DFT results

r2SCAN run on SrHfSb2 (R-3m), (11-20) face, slab thickness = 4.2 Å finished: ionization energy = 4.41 eV